Simulation summary

Compound	Functional	Elastic constant C11 [GPa]	Elastic constant C12 [GPa]	Elastic constant C44 [GPa]
B32 lithium aluminide	DFT (r2SCAN)	79.8	35.7	62.3